Calculated properties

| formula | symmetry | functional | remark | energy of mixing from Ba3Mg4Au4 and Ba3Cd4Au4 in the Immm structure [meV/atom] |
|---|---|---|---|---|
| Ba₃Mg₂Cd₂Au₄ | Imm2, #44 | LDA | doubtful: it includes the strain energy of another functional's geometry | -9.225 |